Computed values

Q: What does rVV10 give for monoclinic WMo$_{4}$S$_{4}$Se$_{6}$ [Cm]?
A: The K$_{0}$ is 51 GPa.

Task: estimate the r²SCAN result for the (110) surface plane of tetragonal Hf$_{4}$TiZn$_{5}$ [P4/mmm] (4.6 Å thick layer).
Answer: calculated band gap 0.00 eV

Q: What does PBEsol+DMFT give for orthorhombic Fe$_{3}$RhPd$_{2}$ [Cmmm]?
A: The largest persistent d-electron local moment in the paramagnet is 2.620 μ_B and the largest instantaneous d-shell magnetic moment is 2.830 μ_B.

Q: What does GGA-PBEsol give for the (100) surface plane of tetragonal Y$_{5}$SnS$_{4}$ [I4/m] (13.3 Å thick layer) (remark: doubtful)?
A: The density of electronic states g(E) within roughly 0.2 eV on either side of the Fermi level is 0.457 states/eV per atom.

Q: What does GGA-PBEsol give for an I-for-S substitution (IS) (site 2 of 2) in orthorhombic MgZnS$_{2}$ [Pna2$_{1}$] (1/16 substitution)?
A: The cell length a is 6.845 Å, the cell length b is 7.915 Å, the c is 6.423 Å, the mean dopant-site bond length (CN = 4) is 2.851 Å and the relative change in volume per atom is 4.232 %.

Q: What does PET-OMAD-S (machine-learned potential) give for orthorhombic ScInN$_{2}$ [Pmc2$_{1}$]?
A: The isotropic shear modulus μ (Hill approximation) is 42.16 GPa, the Young's modulus (Voigt–Reuss–Hill average) is 114.7 GPa, the Poisson's ratio (Voigt–Reuss–Hill average) is 0.360, the longitudinal sound velocity v$_{l}$ (polycrystalline) is 6.042 km s⁻¹, the v$_{t}$ (polycrystal) is 2.828 km s⁻¹ and the Debye temperature from elastic constants is 386.2 K.

Task: estimate the r²SCAN result for an In-for-Ga substitution (InGa) (site 3 of 6) in rhombohedral Ga$_{6}$AlP$_{6}$As [R3m] (1/18 substitution).
Answer: cell length a 3.894 Å, c 66.77 Å, mean dopant-site bond length (CN = 4) 2.533 Å and relative change in volume per atom 1.173 %

Q: What does r²SCAN give for a Mg-for-Pt substitution (MgPt) in Cr3Si-type Nb$_{3}$Pt (1/8 substitution)?
A: The cell length a is 5.181 Å, the mean dopant-site bond length (CN = 12) is 2.900 Å and the relative change in volume per atom is 0.570 %.

Task: estimate the MACE-MPA-0 (machine-learned potential) result for monoclinic Zn$_{3}$HgS$_{2}$Se$_{2}$ [C2].
Answer: v$_{t}$ (polycrystal) 2.089 km s⁻¹ and Debye temperature from elastic constants 243.2 K

Task: estimate the MACE-MPA-0 (machine-learned potential) result for a N-for-C substitution (NC) (site 1 of 2) in rhombohedral GeSi$_{11}$C$_{2}$ [R3m] (1/6 substitution).
Answer: substitutional energy -1.15 eV

Q: What does r²SCAN give for a neutral Cd vacancy in Ti2CdC [P63/mmc] (32-atom cell)?
A: The density of electronic states g(E) within roughly 0.4 eV on either side of the Fermi level is 0.603 states/eV per atom.

Q: What does r²SCAN give for monoclinic CuGeSiP$_{3}$ [Cm]?
A: The mean atomic volume is 18.5 Å³ per atom.

Task: estimate the PBEsol+DMFT result for the (10$\bar{1}$0) surface plane of trigonal V$_{4}$In$_{2}$CN [P$\bar{3}$m1] (7.8 Å thick layer).
Answer: largest persistent d-electron local moment in the paramagnet 0.854 μ_B, largest instantaneous d-shell magnetic moment 2.076 μ_B and quasi-particle mass in units of the bare band mass 1.527

Task: estimate the r²SCAN result for a Hg-for-Al substitution (HgAl) (site 1 of 2) in D022 titanium trialuminide (1/27 substitution).
Answer: cell length a 3.842 Å, c 8.587 Å, mean dopant-site bond length (CN = 12) 2.867 Å and relative change in volume per atom 1.255 %

Q: What does r²SCAN give for the (110) surface plane of cubic TiNbMnRu [F$\bar{4}$3m] (6.5 Å thick layer) (remark: doubtful)?
A: The mean nearest-neighbour distance is 2.607 Å, the vertical distance between the film's topmost and bottommost nuclei is 4.491 Å and the shortest interatomic distance is 2.518 Å.

Task: estimate the GGA-PBEsol result for V substituting for Ag in chalcopyrite AgInS2 [I-42d] (1 in 8) (remark: doubtful: the moment doesn't fit the electron count, so bands are partly filled on this k-mesh).
Answer: net spin magnetic moment per cell 3.185 μ_B and largest atomic spin magnetic moment 2.206 μ_B

Task: estimate the r2SCAN+rVV10 result for a Pd-for-Cu substitution (PdCu) (14-fold site) in rhombohedral Cu$_{17}$In$_{2}$ [R$\bar{3}$m] (1/34 substitution).
Answer: density of electronic states g(E) within roughly 0.4 eV on either side of the Fermi level 0.331 states/eV per atom

Task: estimate the PBEsol+D3 result for a Si-for-Ga substitution (SiGa) (site 4 of 5) in orthorhombic Ga$_{5}$AlP$_{2}$As$_{4}$ [Pmm2] (1/10 substitution).
Answer: calculated widest DOS gap near the Fermi level E$_{F}$ 0.769 eV and calculated electronic gap between occupied and empty levels 0.000 eV

Q: What does HSE give for the (0001) surface plane of trigonal sodium bismuthide [P$\bar{3}$c1] (14.4 Å thick layer)?
A: The surface formation energy is 0.25 J/m².

Task: estimate the r²SCAN result for a C-for-O substitution (CO) (site 5 of 5) in monoclinic yttrium oxyorthogermanate [C2/c] (1/20 substitution).
Answer: substitutional energy 8.22 eV

Task: estimate the EAM (force field) result for L12 FeNi$_{3}$ (remark: doubtful: the cell and its end members may not have kept one structure).
Answer: enthalpy of mixing ΔH$_{mix}$ with respect to pure Fm$\bar{3}$m nickel and Fm$\bar{3}$m iron -102.6 meV/atom

Q: What does GGA-PBEsol give for the (010) surface plane of orthorhombic MnFe$_{2}$Co$_{3}$ [Cmmm] (4.0 Å thick layer)?
A: The density of electronic states g(E) within roughly 0.2 eV on either side of the Fermi level is 1.004 states/eV per atom, the spin polarisation near the Fermi level is -34.07 % and the largest atomic spin magnetic moment is 3.111 μ_B.

Task: estimate the HSE result for the (010) surface plane of monoclinic Y$_{5}$S$_{6}$ [C2/m] (17.3 Å thick layer).
Answer: calculated band gap 0.00 eV

Q: What does r²SCAN give for Y substituting for W in hP12-WB2 [P63/mmc] (6.25% Y)?
A: The cell length a is 3.021 Å, the c is 14.12 Å, the mean dopant-site bond length (CN = 10) is 2.444 Å and the relative change in volume per atom is 1.807 %.